HSEsol run on trigonal PdNi3GeSi [P3m1], (11-20)-oriented surface, 4.0 Å thick layer finished: work function Φ = 5.08 eV
DFT (r2SCAN) run on orthorhombic TiTaB3 [Cmcm], (001)-oriented surface, 6.1 Å thick layer finished: work function Φ = 4.23 eV